First-principles data

ωB97X-D3(BJ) run on gas-phase TS for protolytic formation of Ti(CH3O)Cl3 from TiCl4 and CH3OH with release of HCl, S = 0 pathway finished: magnitude of the imaginary frequency = 842 cm-1, total Hirshfeld charge on the first reactant's atoms = -0.10 e
PBE0-D3(BJ)/SMD//B3LYP-D4 run on Ge–Ge bond cleavage in GeH(SiH3)2-GeH3 (SiGe cluster model) by H2O in aqueous solution, direct pathway with no adduct intermediate, in pure water, 3 extra water molecules treated explicitly (remark: this method missed its lab check) finished: Gibbs energy of the reactant complex relative to the separated reactants (25 °C) = 19.2 kJ/mol, Gibbs energy of the first transition state relative to the separated reactants (Ge-O forms and Ge-Ge breaks, 25 °C) = 184.9 kJ/mol, Gibbs energy of the intermediate relative to the separated reactants (with the bond broken and a new group on the center, 25 °C) = 173.7 kJ/mol, Gibbs energy of the product complex relative to the separated reactants (25 °C) = 58.0 kJ/mol
r2SCAN+rVV10 run on a 4-layer stack of MoSe2 in AbA BcB CbC AcA stacking, sites lettered from the bottom, anions in capitals (remark: not checked against measurements) finished: calculated band gap = 1.12 eV
HSE06 (relaxed in HSE06) run on N on O's site in amorphous In-Ga-Zn oxide (In:Ga:Zn = 5:1:3), at an O site originally bonded to Ga at 1.79 Å, Zn at 1.88 Å, In at 2.10 Å (remark: a learned potential made the glass; not checked against measurements, and a related check on crystals missed; one site in one model) finished: effective correlation energy U = 0.12 eV